Calculated properties

Formula	Symmetry	Theory	Enthalpy of formation [eV/atom]
Ni8HfNb15O48	P1	r2SCAN+U	-2.65